r2SCAN meta-GGA gives a (010)-oriented surface of stibioclaudetite (SbAsO₃) an adsorption energy of the undissociated CH₄ molecule with the r²SCAN meta-GGA of -0.06 eV.
r2SCAN meta-GGA gives the Cd₅TeS₄(100) surface [I-4m2, #119] an adsorption energy of the undissociated CH₄ molecule with the r²SCAN meta-GGA of -0.14 eV.